We ran transition-state theory on r2SCAN+rVV10 on the reaction BuCN → C5H8N* + H* (by C-H scission; BuCN = pentanenitrile) on bare Ru(0001) slab (in-plane cell area 1.01 nm², pressure of the gas 10 Pa) (remark: this method missed its lab check on sticking probabilities) and found that its Arrhenius activation energy of the reaction from the adsorbed state (250 °C) is 0.62 eV, its log10 of the prefactor of the reaction from the adsorbed state in s⁻¹ (250 °C) is 12.8, its log10 of the rate constant of the reaction from the adsorbed state in s⁻¹ (250 °C) is 6.8, its log10 of the reverse rate constant in s⁻¹ (250 °C) is 7.3 and its log10 of the reaction probability per collision (250 °C) is 0.0.
When the reaction [C4H9O3P]H* + Mo(NtBu)2(NMe2)2 → [C4H9O3P]Mo(NtBu)2(NMe2)* + HNMe2 (Mo(NtBu)2(NMe2)2 = bis(tert-butylimido)bis(dimethylamido)molybdenum) at a full inhibitor layer of butylphosphonic acid (bound by BuPO3H2 + OH* → PC4H10O3* + H2O; 5.4 per nm²) on a-Al2O3 (7.2 OH/nm²) (in-plane cell area 1.11 nm², pressure of the gas 10 Pa) is calculated with transition-state theory on ωB97M-V//r2SCAN+rVV10 (remark: not checked against measurements; crowded by its periodic images; one patch of a glass that a learned potential made; the reference layer relaxed to a lower form; the slab has a lower form; with estimated vibrations), the Arrhenius activation energy of the reaction from the adsorbed state (250 °C) is 1.09 eV and the log10 of the rate constant of the reaction from the adsorbed state in s⁻¹ (250 °C) is 2.0.
When the reaction [C2H5O]* + Hf(NMe2)4 → NMe2* + [C2H5O]Hf(NMe2)3 (Hf(NMe2)4 = tetrakis(dimethylamido)hafnium) at a full inhibitor layer of ethanol (bound by EtOH + OH* → C2H5O* + H2O; 5.6 per nm²) on Cu2O(100) with 5.6 bridging OH per nm² (a model of copper's native oxide) (1.43 nm² cell, gas at 10 Pa) is calculated with transition-state theory on optB88-vdW//r2SCAN+rVV10 (remark: not checked against measurements; a higher saddle may lie on the way; from a constrained structure, not a true saddle; with estimated vibrations), the Arrhenius activation energy of the reaction from the adsorbed state (250 °C) is 2.21 eV, the log10 of the rate constant of the reaction from the adsorbed state in s⁻¹ (250 °C) is -11.4 and the log10 of the reaction probability per collision (250 °C) is -24.0.
When the reaction O-H* + Ru(EtCp)2 → O-Ru(EtCp)* + EtCpH (Ru(EtCp)2 = bis(ethylcyclopentadienyl)ruthenium) on hydroxylated monoclinic ZrO2(-111), with 4.5 bridging OH per nm² (1.33 nm² cell, gas at 10 Pa) is calculated with transition-state theory on ωB97M-V//r2SCAN+rVV10 (remark: r2SCAN+rVV10 missed its lab check on sticking probabilities), the Arrhenius activation energy of the reaction from the adsorbed state (250 °C) is 2.13 eV, the log10 of the rate constant of the reaction from the adsorbed state in s⁻¹ (250 °C) is -8.5, the log10 of the reverse rate constant in s⁻¹ (250 °C) is 7.8 and the log10 of the reaction probability per collision (250 °C) is -15.9.
When the reaction [C6H6N]* + Hf(MeCp)2Me(OMe) → Me* + [C6H6N]Hf(MeCp)2(OMe) (Hf(MeCp)2Me(OMe) = methoxo(methyl)bis(methylcyclopentadienyl)hafnium) at a full inhibitor layer of aniline (bound by aniline → C6H6N* + ½ H2; 5.4 per nm²) on bare Cu(111) slab (in-plane cell area 1.48 nm², pressure of the gas 10 Pa) is calculated with transition-state theory on optB88-vdW//r2SCAN+rVV10 (remark: not checked against measurements; a surface atom is drawn up, over an unknown barrier; an inhibitor lifts off the surface, over an unknown barrier; from a constrained structure, not a true saddle; its electronic state is in doubt; with estimated vibrations), the Arrhenius activation energy of the reaction from the adsorbed state (250 °C) is 2.30 eV, the log10 of the rate constant of the reaction from the adsorbed state in s⁻¹ (250 °C) is -10.6 and the log10 of the reaction probability per collision (250 °C) is -22.5.
We ran transition-state theory on rev-vdW-DF2//r2SCAN+rVV10 on the reaction O-H* + Hf(MeCp)2Me(OMe) → O-Hf(MeCp)2Me* + MeOH (Hf(MeCp)2Me(OMe) = methoxo(methyl)bis(methylcyclopentadienyl)hafnium) at a full inhibitor layer of butanethiol (bound by BuSH + OH* → C4H9S* + H2O; 3.3 per nm²), less one molecule per cell, on amorphous HfO2 with 6.7 OH per nm² (1.19 nm² cell, gas at 10 Pa) (remark: not checked against measurements; one patch of a glass that a learned potential made; with estimated vibrations) and found that its Arrhenius activation energy of the reaction from the adsorbed state (250 °C) is 0.44 eV, its log10 of the rate constant of the reaction from the adsorbed state in s⁻¹ (250 °C) is 6.1, its log10 of the reverse rate constant in s⁻¹ (250 °C) is 10.2, its Arrhenius activation energy of desorption of the gaseous product (250 °C) is 0.48 eV, its log10 of the rate constant of desorption of the gaseous product in s⁻¹ (250 °C) is 11.0 and its log10 of the reaction probability per collision (250 °C) is -5.8.
When the reaction N-H* + MoO2Cl2 → N-MoO2Cl* + HCl at a full inhibitor layer of 1,2,4-triazole (bound by triazole + NH2* → C2H2N3* + NH3; 3.4 per nm²) on amorphous Si3N4 surface with 4.3 NH2 nm⁻² and 4.3 NH nm⁻² (in-plane cell area 1.16 nm², pressure of the gas 10 Pa) is calculated with transition-state theory on r2SCAN+rVV10 (remark: not checked against measurements; its edge-sharing tetrahedra may be unusually reactive; one patch of a glass that a learned potential made; the slab has a lower form; with estimated vibrations), the Arrhenius activation energy of the reaction from the adsorbed state (400 °C) is 1.73 eV, the log10 of the prefactor of the reaction from the adsorbed state in s⁻¹ (400 °C) is 13.2, the log10 of the rate constant of the reaction from the adsorbed state in s⁻¹ (400 °C) is 0.3 and the log10 of the reaction probability per collision (400 °C) is -8.0.
We ran transition-state theory on rev-vdW-DF2//r2SCAN+rVV10 on the reaction Hf(NMe2)4 → Hf(NMe2)3* + NMe2* (Hf(NMe2)4 = tetrakis(dimethylamido)hafnium) at a full inhibitor layer of acetic acid (bound by AcOH → C2H3O* + O* + ½ H2; 3.9 per nm²) on bare Mo(110) slab (in-plane cell area 1.54 nm², pressure of the gas 10 Pa) (remark: not checked against measurements; an unconfirmed saddle; with estimated vibrations) and found that its Arrhenius activation energy of the reaction from the adsorbed state (250 °C) is 0.77 eV, its log10 of the rate constant of the reaction from the adsorbed state in s⁻¹ (250 °C) is 1.6, its log10 of the reverse rate constant in s⁻¹ (250 °C) is -0.2 and its log10 of the forward rate per site in s⁻¹, ignoring the reverse reaction (250 °C) is -7.2.
When the reaction Ru(tmm)(CO)3 → Ru(tmm)(CO)2* + CO* (Ru(tmm)(CO)3 = tricarbonyl(trimethylenemethane)ruthenium) at a full inhibitor layer of ethanol (bound by EtOH → C2H5O* + ½ H2; 6.7 per nm²), less one molecule per cell, on TiN (100), bare (in-plane cell area 1.78 nm², pressure of the gas 10 Pa) is calculated with transition-state theory on rev-vdW-DF2//r2SCAN+rVV10 (remark: not checked against measurements; with estimated vibrations), the Arrhenius activation energy of the reaction from the adsorbed state (250 °C) is 1.89 eV, the log10 of the rate constant of the reaction from the adsorbed state in s⁻¹ (250 °C) is -7.0, the log10 of the reverse rate constant in s⁻¹ (250 °C) is 9.4 and the log10 of the forward rate per site in s⁻¹, ignoring the reverse reaction (250 °C) is -16.6.
We ran transition-state theory on rev-vdW-DF2//r2SCAN+rVV10 on the reaction MoCl5 → MoCl4* + Cl* at a full inhibitor layer of acetic acid (bound by AcOH + OH* → C2H3O2* + H2O; 4.1 per nm²) on a-TiO2 (4.1 OH/nm²) (in-plane cell area 1.46 nm², pressure of the gas 10 Pa) (remark: not checked against measurements; one patch of a glass that a learned potential made; with estimated vibrations) and found that its Arrhenius activation energy of the reaction from the adsorbed state (400 °C) is 0.68 eV, its log10 of the rate constant of the reaction from the adsorbed state in s⁻¹ (400 °C) is 8.1, its log10 of the reverse rate constant in s⁻¹ (400 °C) is 10.9 and its log10 of the forward rate per site in s⁻¹, ignoring the reverse reaction (400 °C) is 0.2.
When the reaction Si-H* + BuPO3H2 → Si-O2P(OH)Bu* + H2 (BuPO3H2 = butylphosphonic acid) on Si(100)-(2×1), with one H on each dimer atom (1.18 nm² cell, gas at 10 Pa) is calculated with transition-state theory on optB88-vdW//r2SCAN+rVV10 (remark: r2SCAN+rVV10 missed its lab check on sticking probabilities), the Arrhenius activation energy of the reaction from the adsorbed state (250 °C) is 0.74 eV, the log10 of the rate constant of the reaction from the adsorbed state in s⁻¹ (250 °C) is 4.5, the log10 of the reverse rate constant in s⁻¹ (250 °C) is -3.1 and the log10 of the reaction probability per collision (250 °C) is -7.0.
When the reaction HfCp(NMe2)3 → C11H22HfN3* + H* (by C-H scission; HfCp(NMe2)3 = (cyclopentadienyl)tris(dimethylamido)hafnium) on bare Co(0001) (0.84 nm² cell, gas at 10 Pa) is calculated with transition-state theory on r2SCAN+rVV10 (remark: this method missed its lab check on sticking probabilities; crowded by its periodic images), the Arrhenius activation energy of the reaction from the adsorbed state (250 °C) is 0.85 eV, the log10 of the prefactor of the reaction from the adsorbed state in s⁻¹ (250 °C) is 17.3, the log10 of the rate constant of the reaction from the adsorbed state in s⁻¹ (250 °C) is 9.1, the log10 of the reverse rate constant in s⁻¹ (250 °C) is 6.9 and the log10 of the reaction probability per collision (250 °C) is 0.0.
When the reaction N-H* + SiMe3(NMe2) → N-SiMe3* + HNMe2 (SiMe3(NMe2) = (dimethylamino)trimethylsilane) on AlN(0001) with θ(NH2) = 0.75 and θ(NH3) = 0.25 per top-layer Al atom (in-plane cell area 1.00 nm², pressure of the gas 10 Pa) is calculated with transition-state theory on rev-vdW-DF2//r2SCAN+rVV10 (remark: this method missed its lab check on sticking probabilities; a lower path may exist; the polar slab has an unscreened field), the Arrhenius activation energy of the reaction from the adsorbed state (250 °C) is 2.66 eV, the log10 of the rate constant of the reaction from the adsorbed state in s⁻¹ (250 °C) is -15.7, the log10 of the reverse rate constant in s⁻¹ (250 °C) is -7.6 and the log10 of the reaction probability per collision (250 °C) is -28.8.
When the reaction N-H* + GeCl4 → N-GeCl3* + HCl on amorphous Si2N2O with 1.7 NH2, 3.4 OH and 3.4 NH per nm² (1.18 nm² cell, gas at 10 Pa) is calculated with transition-state theory on optB88-vdW//r2SCAN+rVV10 (remark: r2SCAN+rVV10 missed its lab check on sticking probabilities; includes a surface proton's move; its edge-sharing tetrahedra may be unusually reactive; one patch of a glass that a learned potential made; the slab has a lower form), the Arrhenius activation energy of the reaction from the adsorbed state (250 °C) is 0.66 eV and the log10 of the rate constant of the reaction from the adsorbed state in s⁻¹ (250 °C) is 6.3.
We ran transition-state theory on rev-vdW-DF2//r2SCAN+rVV10 on the reaction O-H* + Hf(OtBu)4 → O-Hf(OtBu)3* + tBuOH (Hf(OtBu)4 = tetrakis(tert-butoxo)hafnium) at a full inhibitor layer of acetic acid (bound by AcOH + OH* → C2H3O2* + H2O; 3.4 per nm²) on a-SiO2 (4.1 OH/nm²) (in-plane cell area 1.45 nm², pressure of the gas 10 Pa) (remark: not checked against measurements; an unconfirmed saddle; one patch of a glass that a learned potential made; the slab has a lower form; with estimated vibrations) and found that its Arrhenius activation energy of the reaction from the adsorbed state (250 °C) is 0.81 eV, its log10 of the rate constant of the reaction from the adsorbed state in s⁻¹ (250 °C) is 5.3 and its log10 of the reaction probability per collision (250 °C) is -9.3.
When the reaction [C2H5O]* + Hf(NMe2)4 → NMe2* + [C2H5O]Hf(NMe2)3 (Hf(NMe2)4 = tetrakis(dimethylamido)hafnium) at a full inhibitor layer of ethanol (bound by EtOH + OH* → C2H5O* + H2O; 4.7 per nm²) on a-Ta2O5 (4.7 OH/nm²) (in-plane cell area 1.27 nm², pressure of the gas 10 Pa) is calculated with transition-state theory on optB88-vdW//r2SCAN+rVV10 (remark: not checked against measurements; from a constrained structure, not a true saddle; one patch of a glass that a learned potential made; the products lie above the transition state; the slab has a lower form; with estimated vibrations), the Arrhenius activation energy of the reaction from the adsorbed state (250 °C) is 0.88 eV, the log10 of the rate constant of the reaction from the adsorbed state in s⁻¹ (250 °C) is 4.6 and the log10 of the reaction probability per collision (250 °C) is -7.6.
When the reaction O-H* + Ru(tmm)(CO)3 → O-Ru(CO)3(tmm·H)* (Ru(tmm)(CO)3 = tricarbonyl(trimethylenemethane)ruthenium) at a full inhibitor layer of acetic acid (bound by AcOH + OH* → C2H3O2* + H2O; 5.7 per nm²), less one molecule per cell, on OH-terminated wz-CoO(0001), 5.7 bridge-bonded OH per nm², a model for cobalt's native oxide (in-plane cell area 1.40 nm², pressure of the gas 10 Pa) is calculated with transition-state theory on r2SCAN+rVV10 (remark: not checked against measurements; a higher saddle may lie on the way; an unconfirmed saddle; with estimated vibrations), the Arrhenius activation energy of the reaction from the adsorbed state (250 °C) is 1.52 eV, the log10 of the prefactor of the reaction from the adsorbed state in s⁻¹ (250 °C) is 12.4, the log10 of the rate constant of the reaction from the adsorbed state in s⁻¹ (250 °C) is -2.2 and the log10 of the reaction probability per collision (250 °C) is -13.9.
When the reaction Hf(NMe2)4 → C8H23HfN4* + H* (by C-H scission; Hf(NMe2)4 = tetrakis(dimethylamido)hafnium) at a full inhibitor layer of C6H6 (bound by C6H6 → C6H5* + ½ H2; 2.7 per nm²), less one molecule per cell, on bare W(110) slab (in-plane cell area 1.48 nm², pressure of the gas 10 Pa) is calculated with transition-state theory on optB88-vdW//r2SCAN+rVV10 (remark: not checked against measurements; with estimated vibrations), the Arrhenius activation energy of the reaction from the adsorbed state (250 °C) is 0.48 eV, the log10 of the rate constant of the reaction from the adsorbed state in s⁻¹ (250 °C) is 8.5, the log10 of the reverse rate constant in s⁻¹ (250 °C) is 0.9 and the log10 of the reaction probability per collision (250 °C) is -4.0.
We ran transition-state theory on optB88-vdW//r2SCAN+rVV10 on the reaction [C4H9S]* + HfCl4 → Cl* + [C4H9S]HfCl3 at a full inhibitor layer of butanethiol (bound by BuSH → C4H9S* + H*; 5.1 per nm²), less one molecule per cell, on clean C54-TiSi2(001) surface (in-plane cell area 1.57 nm², pressure of the gas 10 Pa) (remark: not checked against measurements; from a constrained structure, not a true saddle; the products lie above the transition state; the slab has a lower form; the top may be a constrained point on the way into the layer; with estimated vibrations) and found that its Arrhenius activation energy of the reaction from the adsorbed state (250 °C) is 0.59 eV, its log10 of the rate constant of the reaction from the adsorbed state in s⁻¹ (250 °C) is 6.4 and its log10 of the reaction probability per collision (250 °C) is -13.0.
We ran transition-state theory on optB88-vdW//r2SCAN+rVV10 on the reaction [C6H6N]* + HfCl4 → Cl* + [C6H6N]HfCl3 at a full inhibitor layer of aniline (bound by aniline + OH* → C6H6N* + H2O; 4.3 per nm²) on a-InGaZnO4 (6.9 OH/nm²) (in-plane cell area 1.16 nm², pressure of the gas 10 Pa) (remark: not checked against measurements; one patch of a glass that a learned potential made; the slab has a lower form; with estimated vibrations) and found that its Arrhenius activation energy of the reaction from the adsorbed state (250 °C) is 1.14 eV, its log10 of the rate constant of the reaction from the adsorbed state in s⁻¹ (250 °C) is 0.5, its log10 of the reverse rate constant in s⁻¹ (250 °C) is 10.9 and its log10 of the reaction probability per collision (250 °C) is -10.6.
When the reaction Si-H* + MoOCl4 → Si-Cl* + MoHOCl3 on H-passivated 4H-SiC(0001) with one H atom per top-layer Si (in-plane cell area 0.98 nm², pressure of the gas 10 Pa) is calculated with transition-state theory on rev-vdW-DF2//r2SCAN+rVV10 (remark: this method missed its lab check on sticking probabilities; an electron probably moves on adsorption; on the hexagonally stacked one of this polytype's two terraces; with estimated vibrations), the Arrhenius activation energy of the reaction from the adsorbed state (250 °C) is 1.75 eV and the log10 of the rate constant of the reaction from the adsorbed state in s⁻¹ (250 °C) is -4.8.